{"formula": "B diffusion along the coincidence interface of Mo(001) with TiN(001)", "case": "8:9 surface unit cells, twist angle 45°, in-plane strain in TiN of -0.7% and -0.7%", "xc": "PBEsol", "remark": "the same calculation in r2SCAN missed its lab check; an idealized interface", "relative stability of substitutional B (energy above the lowest-energy B state there) [eV]": 0.00, "energy penalty for interstitial occupancy by B relative to its most stable state there [eV]": 0.08}
{"formula": "B diffusion along the Rh(111)/O-terminated α-quartz SiO2(0001) coincidence interface", "case": "13:4 surface unit cells, twist angle 13.9°, in-plane strain in SiO2 of -1.5% and -1.5%", "xc": "r²SCAN", "remark": "this method missed its lab check; an idealized interface", "relative stability of substitutional B (energy above the lowest-energy B state there) [eV]": 0.00}